| compound | system | method | remark | result |
|---|---|---|---|---|
| a-Al2O3-coated a-In3GaZn2O8 | Al atom (bonded to 5 O at 1.75 to 1.91 Å; 2.3 Å from the defect's centre; 5.3 Å into the amorphous Al2O3 from the interface) at interstitial H (charge +1; 3.6 Å into the amorphous Al2O3 from the interface) in a stack | HSE06 ΔSCF | atoms' shifts narrowly missed their lab check; one small model of the interface; includes a wider rearrangement of the stack; the frozen core made Al's shifts 12% off in test molecules | Al 2p core-level shift with respect to the mean binding energy in the interior of a-Al2O3 without the defect 0.11 eV |
| a-Al2O3-coated a-InGaZnO4 | Al atom (bonded to 3 O at 1.73 to 1.74 Å and 1 Cl at 2.18 Å; bonded to the added Cl; 3.9 Å into the amorphous Al2O3 from the interface) at an O vacancy with added Cl (charge +1; 2.1 Å into the amorphous Al2O3 from the interface) in a stack | HSE06 ΔSCF | atoms' shifts narrowly missed their lab check; one small model of the interface; includes a wider rearrangement of the stack; the frozen core made Al's shifts 12% off in test molecules | Al 2p core-level shift (CLS) referenced to the same atom in the defect-free cell 0.78 eV |
| a-Al2O3-coated a-InGaZn4O7 | Al atom (bonded to 3 O at 1.76 to 1.78 Å and 1 N at 1.89 Å; bonded to the added N; 5.2 Å into the amorphous Al2O3 from the interface) at an O vacancy with added N (charge +1; 5.3 Å into the amorphous Al2O3 from the interface) in a stack | PBEsol ΔSCF on HSE06 geometries | atoms' shifts narrowly missed their lab check; one small model of the interface; the frozen core made Al's shifts 12% off in test molecules | Al 2p core-level shift with respect to the mean binding energy in the interior of a-Al2O3 without the defect 0.30 eV; initial-state contribution to the Al 2p core-level shift relative to the mean line position inside defect-free amorphous Al2O3 0.37 eV; core-hole screening part of the aluminum 2p XPS peak shift from the mean position inside the defect-free amorphous Al2O3 layer -0.07 eV |
| monoclinic HfO2(001) between Ti3AlC(001) electrodes | Al atom (bonded to 8 Ti at 2.63 to 2.84 Å and 1 Nb at 2.65 Å; bonded to the added Nb; 0.3 Å into the electrode from the electrode's outer plane) at Nb on Hf's site (2.2 Å into the monoclinic HfO2(001) from the electrode's outer plane) in a stack | LAK ΔSCF on r²SCAN geometries | atoms' shifts narrowly missed their lab check; one small model of the interface; the stack's own moments are left out; the frozen core made Al's shifts 12% off in test molecules | Al 2p core-level shift relative to the mean binding energy inside the defect-free electrode -0.81 eV |